{"formula": "SiBrCl3 adsorbed on the Si-terminated C54 TiSi2(111) surface", "xc": "rev-vdW-DF2", "Cl-Si bond length within the adsorbate [Å]": 2.04, "Si-Br bond length within the adsorbate [Å]": 2.21}
{"formula": "SiBr2Cl2(ads) on Si-terminated MoSi2(112), tetragonal phase", "xc": "rev-vdW-DF2", "Cl-Si bond length within the adsorbate [Å]": 2.04, "longest Si-Br bond length within the adsorbate [Å]": 2.22}